TaGeSi in P3212, #153, (0001) slab, 4.4 Å thick film by PET-OMAD-S (machine-learned potential) -> surface energy γ 1.94 J/m2
Nb2C in P-3m1, #164 by PET-MAD-S 1.6 (machine-learned potential) -> formation enthalpy -0.61 eV per atom; vs expt.: Nb2C (phase not stated): formation enthalpy = -45.4 kcal/mol (298 K)
Bi, (11-20)-cut slab, approx. thickness 14 Å, Ge instead of the outermost Bi by r2SCAN (remark: doubtful) -> near-Fermi-level density of states (DOS, window half-width ≈ 0.2 eV) 0.216 states/eV per atom
TiSi in Cmmm, (100) surface, 3.6 Å film by LDA (remark: doubtful: it includes the strain energy of another functional's geometry) -> surface energy γ 2.02 J/m2
Nowotny–Juza LiCdAs, (110) slab, 8.9 Å thick film by PBEsol -> electron affinity χ 3.73 eV
ordered PtGe0.5Si0.5 in Pmn21, #31, (100) slab, 5.5 Å thick film by PBE -> electron work function 4.74 eV
AlNbO4 in Cmc21, #36 by HSE06@PBE -> theoretical band gap 5.02 eV
Al2Rh in P4/mmm, #123, V_Rh^0 center, calculated in a cell of 24 atoms by WC -> near-Fermi-level density of states (DOS, window half-width ≈ 0.4 eV) 0.398 states/eV per atom